Computed values

Within r²SCAN, an O atom (neighbours Ga at 1.85 Å (which has 4 O), In at 2.10 Å (5 O), In at 2.18 Å (6 O); 3.98 Å from the defect) at an O vacancy (charge +2; the missing O was bonded to 3 Ga; nearest metals Ga at 2.0 Å, Ga at 2.2 Å, Ga at 2.3 Å, Ga at 3.2 Å and In at 3.5 Å) in amorphous In-Ga oxide (In:Ga = 1:1) (remark: not checked against measurements; a learned potential made the glass; without the cell's charged background, about 0.2 eV higher per unit of positive charge; with the core hole its sign may differ) is found to have an initial-state O 1s binding energy relative to the average for oxygen in the defect-free film of -0.06 eV and an O 1s binding energy shift without final-state effects, relative to the same atom in the absence of the defect of 0.38 eV.
Within r²SCAN, an O atom (neighbours Ga at 1.92 Å (which has 5 O), Ga at 1.94 Å (5 O), In at 2.11 Å (5 O), Ga at 2.18 Å (5 O); 2.43 Å from the defect) at an O vacancy holding two H (charge 0; as two H on metals; the missing O was bonded to 1 In and 2 Ga; nearest metals Ga at 2.0 Å, In at 2.0 Å, Ga at 2.4 Å, Ga at 3.0 Å and Ga at 3.2 Å) in indium gallium oxide (amorphous, 1 In per 5 Ga) (remark: not checked against measurements; a learned potential made the glass; with the core hole its sign may differ) is found to have an initial-state O 1s binding energy relative to the average for oxygen in the defect-free film of -0.28 eV and an O 1s binding energy shift without final-state effects, relative to the same atom in the absence of the defect of -0.59 eV.
An O atom (bonded to 1 In and 2 Ga; to 2 In and 1 Ga without the defect; 2.82 Å from the defect) at interstitial H (charge -1; as a hydroxyl; nearest metals Ga at 2.3 Å, Ga at 2.4 Å, In at 2.7 Å, In at 2.8 Å and In at 3.0 Å) in amorphous In-Ga-Zn oxide (In:Ga:Zn = 2:3:1) was studied in r²SCAN (remark: not checked against measurements; a learned potential made the glass; metals trap two of the electrons, and in HSE06 such forms are almost never as stable as charge +1; includes a lasting rearrangement of the glass; without the cell's charged background, about 0.2 eV higher per unit of positive charge; with the core hole its sign may differ), where its initial-state O 1s binding energy relative to the average for oxygen in the defect-free film equals -0.02 eV and its O 1s binding energy shift without final-state effects, relative to the same atom in the absence of the defect equals 0.42 eV.
Within r²SCAN, an O atom (bonded to 2 Ga and 1 Zn; 2.81 Å from the defect) at an O vacancy holding one H (charge +1; as H on metal; the missing O was bonded to 1 Ga and 2 Zn; nearest metals Ga at 1.9 Å, Zn at 1.9 Å, Zn at 2.5 Å, Ga at 3.3 Å and Zn at 3.4 Å) in amorphous In-Ga-Zn-O (In:Ga:Zn = 1:1:2) (remark: not checked against measurements; a learned potential made the glass; without the cell's charged background, about 0.2 eV higher per unit of positive charge; with the core hole its sign may differ) is found to have an initial-state O 1s binding energy relative to the average for oxygen in the defect-free film of 0.34 eV and an O 1s binding energy shift without final-state effects, relative to the same atom in the absence of the defect of 0.16 eV.